K2Ge3O7 in Cmc21 by r²SCAN+rVV10 -> V/N 17.2 Å³/atom
Hf3Pt4Sb4 in P-43m by DFT-r2SCAN -> formation energy per atom -0.93 eV atom⁻¹
PdSn2S2 in R-3, #148 by r²SCAN+rVV10 -> V/N 23.9 Å³/atom
ThSnAs in P4/nmm, #129 by r²SCAN+rVV10 -> total magnetic moment per atom 0.00 Bohr magnetons per atom
Li2PdSb in F-43m, #216 by r²SCAN with the coupling to phonons -> γ (r2SCAN) 4.19 mJ/(mol K²)
Tl2CdBr8 in P-3, #147 by rev-vdW-DF2 -> V/N 36.7 Å³/atom
vacancy-ordered double perovskite Tl2ZrCl6 by DFT-HSE06 -> calculated lowest direct bandgap 4.69 eV, calculated band gap including spin-orbit coupling 4.50 eV
MgIrBi in F-43m, #216 by DFT-r2SCAN -> total magnetic moment per atom 0.00 Bohr magnetons per atom
Ag6ClF2 in P-3m1, #164 by r²SCAN+rVV10, from the optical spectrum -> Drude plasma energy ħω_p 4.49 eV
MgIr2Al in Pmma by DFT-r2SCAN -> total magnetic moment per atom 0.00 Bohr magnetons per atom
tetragonal PtS by r²SCAN+D4 -> CBM effective mass 0.94 mₑ
SmTc2Ge2 in I4/mmm, #139 by DFT-r2SCAN (remark: 4f moments left out) -> maximum local magnetic moment 1.08 Bohr magnetons, magnetisation μ0M 0.32 T, magnitude of the spin polarization at the Fermi level 4 %, energetic preference for ferromagnetism over the lowest-lying alternative ordering 8.6 meV per magnetic atom
Ba3LuSb2O9 in C2/m, #12 by DFT-r2SCAN -> formation energy per atom -2.70 eV atom⁻¹
NaCaPdH6 in F-43m by linear response in r²SCAN -> electron-phonon coupling strength 0.54
Rb2ZnO2 in Cmcm, #63, gap: HSE06, wavelength: 589, thickness: 500 by r²SCAN with independent particles and HSE06's gap, where absorption reaches 1 per μm -> absorption onset (α = 1 μm⁻¹) 2.36 eV
Ra2PdZrO6 in R3m, #160 by DFT-r2SCAN -> calculated bandgap 2.12 eV
SrMgIn8 in P4/m by DFT-PBEsol -> calculated bandgap 0.00 eV
Sc2WO6 in P42/mnm, #136 by DFT-r2SCAN -> calculated lowest direct bandgap 2.91 eV
CaZr3As4 in Pm-3m, #221 by DFT-r2SCAN -> V/N 21.2 Å³/atom
CsB(OH)4·2H2O in C2 by DFT-r2SCAN -> formation energy per atom -1.43 eV atom⁻¹
FeNi2P2 in P-4m2 by DFT-r2SCAN -> theoretical density 6.66 g/cm³, E_hull (compound itself excluded from the hull) 115 meV/atom, atomization energy per atom 4.53 eV atom⁻¹, density of states at the Fermi level 0.19 per eV per atom
CdSnGeS4 in I-4, #82 by DFT-r2SCAN -> electronic dielectric constant 8.57
LaOs4As12 in Im-3, #204 by DFT-r2SCAN -> theoretical density 9.47 g/cm³, E_hull (compound itself excluded from the hull) -24 meV/atom, atomization energy per atom 4.61 eV atom⁻¹, density of states at the Fermi level 0.53 per eV per atom
Pb3GeS4 in P213, #198 by DFT-HSE06 -> calculated lowest direct bandgap 1.82 eV